Simulation summary

With rev-vdW-DF2, we obtain for the V_B⁰ defect (site 1 of 2) in BN (P-6m2, no. 187) (36-site supercell, μ_B at the B-rich limit) a defect formation energy of 9.97 eV.